Simulation summary

Q: What does HSE06 give for SrCa2Si in P4/mmm (remark: doubtful)?
A: The density of states within about 0.2 eV of the Fermi level is 0.685 states/eV per atom.